| Compound | Space group | Method | Result |
|---|---|---|---|
| LiPa8S17 | C2/m, No. 12 | r²SCAN | states at the Fermi level 0.42 per eV per atom |
| BaSrBiInO6 | P42/nnm, No. 134 | r²SCAN | energy above hull 13 meV/atom; cohesive energy 4.69 eV/atom; density 7.27 g/cm³; formation energy with spin-orbit coupling -2.086 eV/atom |